Calculations on a neutral vacancy on the N sublattice (site 2 of 8) in ordered Ge0.5Si2.5N4 (Pm, No. 6) (calculated in a cell of 28 atoms) with DFT-PBE yield a total spin moment per cell of 0.992 Bohr magnetons and a largest local magnetic moment (spin contribution) of 0.214 Bohr magnetons.
Calculations on HgPBr (Cm, No. 8) with PBE+D3(BJ) yield an a-axis lattice constant of 7.629 Å, a lattice parameter b of 4.369 Å, a length of lattice vector c of 5.744 Å, a theoretical density of 6.056 g/cm³, a mean nearest-neighbour (NN) spacing of 2.389 Å and a β angle of the conventional unit cell of 116.9 deg.
Calculations on the (10-10) NiAs-type SnCu surface (7.1 Å thick film) with DFT (LDA) yield a WF of 4.47 eV.
With DFT (LDA), we obtain for Fe3Ni2Au3 (P2/m, No. 10) a theoretical density of 14.04 g/cm³, a mean nearest-neighbour (NN) spacing of 2.522 Å, an a-axis lattice constant of 4.499 Å, a lattice parameter b of 2.728 Å, a length of lattice vector c of 8.699 Å and a β angle of the conventional unit cell of 104.0 deg.
With DFT-PBE, we obtain for the (11-20) ordered PbS0.8Se0.2 surface (R-3m, No. 166) (8.6 Å thick film) an electron affinity χ of 3.32 eV.
Calculations on B replacing C (site 2 of 3) in NbTi3C4 (Pmmm, No. 47) (12.5% B substitution) with DFT-PBE yield a near-Fermi-level density of states (DOS, window half-width ≈ 0.4 eV) of 0.219 states/eV per atom.
With DFT-r2SCAN, we obtain for the (11-20) surface of HfWN2 (P-6m2) (4.4 Å film) a near-Fermi-level density of states (DOS, window half-width ≈ 0.2 eV) of 0.772 states/eV per atom.
With DFT-PBEsol, we obtain for the (001) surface of monoclinic CoSb2 (P21/c) (8.6 Å film) a surface formation energy of 1.00 J m⁻².
Calculations on the (11-20) CrPtTe2 surface (P-3m1, No. 164) (6.2 Å thick film) with WC yield a near-Fermi-level density of states (DOS, window half-width ≈ 0.2 eV) of 0.645 states/eV per atom and a largest local magnetic moment (spin contribution) of 3.659 Bohr magnetons.
Calculations on GeAs3 (Im-3m) with DFT-PBEsol yield a computed bandgap of 0.00 eV.
Calculations on a sheet of Sb2S3 (Pnma) (2 layers) with PBE+D3(BJ) yield a mean nearest-neighbour (NN) spacing of 2.528 Å, a distance between the outermost atomic planes of 10.46 Å and an average interlayer spacing of 5.636 Å.
With DFT-PBE, we obtain for Au replacing Ir in IrCuAl2 (P6_3mc, No. 186) (substitution level 1/8) (remark: doubtful: it includes the strain energy of another functional's geometry) a substitution energy of 0.53 eV.